At the r2SCAN shifted to the HSE06 gap + SOC level, Rb2PbC2O6 (R-3m) shows a direct optical absorption onset E_onset at 1 μm⁻¹ of 4.76 eV, a calculated absorption onset relative to the band gap of 0.16 eV, a direct optical absorption onset E_onset at 10 μm⁻¹ of 4.88 eV, an α_dir(589 nm) of 0.00 per μm and a maximum theoretical PV efficiency for a 0.5-micrometer-thick absorber (direct absorption only) of 0.0 %. At the r2SCAN+rVV10 level, the gadolinium nickel telluride Gd6NiTe2 (P-62m) shows a ⟨q_Bader⟩(Gd) of 0.92 e, a ⟨q_Bader⟩(Ni) of -2.14 e and a ⟨q_Bader⟩(Te) of -1.68 e. At the r2SCAN+rVV10 level, Cs3CeDy3Se8 (R-3m) shows a valence-band hole effective mass within the ab plane of 0.74 m_0 and a mh* (∥ c) of 9.9 m_0. According to DFT (r2SCAN), the strontium magnesium germanide SrMgGe3 (Cmcm) has an interband imaginary permittivity ε″ at 0.5 eV of 34, an interband imaginary permittivity ε″ at 0.75 eV of 28, an interband imaginary permittivity ε″ at 1 eV of 15, an interband imaginary permittivity ε″ at 1.25 eV of 14, an interband imaginary permittivity ε″ at 1.5 eV of 17 and an interband imaginary permittivity ε″ at 2 eV of 12.